DFT results

formula & symmetry & case & method & electron affinity [eV] \\
\hline
Al2SiS & I-42d & (110) surface, 7.8 Å film & HSE & 4.17 \\